First-principles data

Within RPBE ΔSCF on r²SCAN+rVV10 geometries, a surface Cu atom (bonded to 9 Cu, and to In of the adsorbate; level with the adsorbate-free surface's top heavy atom; one of 3 alike) beside intact adsorbed InMe3 on bare Cu(111) (coverage 1.14 per nm²) (remark: its lab check passed, but had no case like this; at best metastable, as a reacted form is lower) is found to have a Cu 2p3/2 binding energy (referenced to the Fermi level, calibrated to one measured line) of 932.64 eV and a ΔEB(Cu 2p3/2) relative to the substrate line of -0.17 eV.